First-principles data

Compound  Case  Method  Remark  Result
SiH₄* → SiH₃* + H* step on a NiSi(111) slab with Ni/Si termination and 1.9 Me-amd per nm² already adsorbed  1.54 nm² cell, Me-amd: N,N'-dimethylacetamidinate  harmonic transition-state theory on rev-vdW-DF2  this method missed its lab check on clean surfaces' barriers; an adsorbed state may be short-lived; the search may have missed a lower arrangement of the layer  log10 of the rate constant of the forward reaction in s⁻¹ at 200 °C 7.8; log10 of the rate constant of the forward reaction in s⁻¹ at 300 °C 8.3; log10 of the rate constant of the forward reaction in s⁻¹ at 400 °C 8.6
GaN(101̄0) whose top Ga and N atoms carry one OH and one H respectively, after adsorbing 8.1 HF per nm²  reaction HF(g) → HF(surface, split or whole), 0.99 nm² supercell  HSE06//r2SCAN+rVV10  not checked against measurements; a rebuilt layer, which a real surface needn't reach  mean ΔE_rxn from zero up to this coverage -0.92 eV; mean energy of reaction for raising the coverage from 6.1 per nm² to this value -0.91 eV
reaction RuO₃(OH)* + H* → RuO₃* + H₂O* on the Al/Ru-terminated RuAl(110) surface  -  rev-vdW-DF2  the saddle is only one stage's, and another may be higher; DFT didn't follow the whole path  transition-state Ru–O bond length for the bond being broken 2.02 Å; O–H distance in the transition state, forming bond 1.49 Å; ν‡ (magnitude of the imaginary frequency, fixed slab) 951 1/cm; Bader charge on the adsorbate in the transition state (net) -3.03 e; ZPE correction to the forward barrier -0.03 eV
the reaction AlH(hfac)* → AlH* + hfac* on Al/Cu-terminated θ-CuAl2(101)  hfac: hexafluoroacetylacetonate  harmonic transition-state theory on r2SCAN+rVV10//rev-vdW-DF2  the same calculation in rev-vdW-DF2 missed its lab check on barriers; the surface itself rearranges; the saddle has no imaginary mode on a rigid slab  base-10 logarithm of the per-site reverse rate constant in s⁻¹ at 300 °C and unit coverages 7.8
a-InGaZnO (In:Ga:Zn = 2:3:1)  O atom (bonded to 1 In and 2 Ga; 2.52 Å from the defect) at an O vacancy holding two H (charge +2; as one H on metal and a hydroxyl; the missing O was bonded to 2 In and 1 Ga; nearest metals Ga at 1.8 Å, In at 2.1 Å, In at 2.5 Å, Ga at 2.9 Å and Zn at 3.1 Å)  HSE06 on r2SCAN geometries  such values missed their lab check; a learned potential made the glass  ¹⁷O quadrupolar coupling constant C_Q 6.41 MHz
Si on Zn's site with added H near the interface of amorphous Al2O3 on ZnO(11-20)  ZnO side of interface 1, d = 2.4 Å  HISS  one site in one model; shallow levels aren't counted  sole stable charge state within the ZnO band gap 3 e
gas-phase reaction of Co(CH₂CHCH₂)(CO)₃ with HN(CH₃)₂ to form Co(N(CH₃)₂)(CO)₃ by proton transfer and CH₃CHCH₂ elimination  -  ωB97X-D3(BJ)  -  entropy of activation at 298 K and 1 bar (singlet pathway, from separated reactants) -179.8 J/(mol K); zero-point energy correction to the activation enthalpy from separated reactants (singlet pathway) -9.6 kJ mol⁻¹
amorphous indium-zinc oxide (1:2 In:Zn)  Zn atom (bonded to 4 O; 2.41 Å from the defect) at two interstitial H from a split H2 (charge 0; as one H on metal and a hydroxyl; the metals nearest to either H are Zn at 1.6 Å, Zn at 2.4 Å, Zn at 2.4 Å, Zn at 2.5 Å and In at 2.6 Å)  LAK on r2SCAN geometries  such values missed their lab check; a learned potential made the glass  zinc-67 quadrupolar coupling C_Q 19.9 MHz